First-principles data

TaFeIrNi [Pmmm]
functional: DFT-PBEsol
formation energy: -0.40 eV/atom

YGeTaO₆ [P3̄1c, trigonal]
functional: DFT-HSE06
formation energy: -2.83 eV/atom

Sr₃TiFe₂O₉ [P4/mmm, tetragonal]
functional: DFT-r2SCAN
formation energy: -2.69 eV/atom

YCuSTe [R3̄m, rhombohedral]
functional: PET-OMat-S (machine-learned potential)
formation energy: -1.13 eV/atom

Bi₂InS₄I [C2/m, monoclinic]
functional: PET-MAD-S 1.6 (machine-learned potential)
formation energy: -0.61 eV/atom

NaCdF3 [R3c]
functional: DFT (LDA)
formation energy: -2.77 eV/atom

LiYCu4 [F-43m]
functional: DFT-PBEsol
formation energy: -0.18 eV/atom

Sc₆N [P3̄1m, trigonal]
functional: MS2
remark: doubtful: it includes the strain energy of another functional's geometry
formation energy: -0.51 eV/atom

Ag₄InSn₂Sb [I4/mmm, tetragonal]
functional: DFT-HSE06
formation energy: 0.22 eV/atom

ZrNbPt₁₂Sb₂ [I4/mmm, tetragonal]
functional: rev-vdW-DF2
remark: doubtful: it includes the strain energy of another functional's geometry
formation energy: -0.48 eV/atom

Nb₃Mn₅Co₃Ga [P3m1, trigonal]
functional: PET-OMat-S (machine-learned potential)
formation energy: -0.19 eV/atom

barium antimonate [P3̄1m, trigonal]
functional: DFT (LDA)
remark: doubtful: it includes the strain energy of another functional's geometry
formation energy: -2.22 eV/atom

WRh₃ [P6₃/mmc, hexagonal]
functional: DFT-HSE06
formation energy: -0.35 eV/atom

Mg₂Pt₂Ga [Immm, orthorhombic]
functional: mBEEF
remark: doubtful: it includes the strain energy of another functional's geometry
formation energy: -0.91 eV/atom

YNi2Mg3 [P6/mmm]
functional: MACE-MPA-0 (machine-learned potential)
formation energy: -0.12 eV/atom

InNiSb [F4̄3m, cubic]
functional: DFT-r2SCAN
formation energy: -0.19 eV/atom